crystal  space group  method  result
GaCu2BS4  No. 82  r²SCAN  mh (∥ ab) 1.4 m_0; effective hole mass along the crystallographic c axis 1.1 m_0
Cu2NiMg4  No. 166  r²SCAN  average Mg Bader charge 1.49 e; average Ni Bader charge -1.65 e; average Cu Bader charge -2.16 e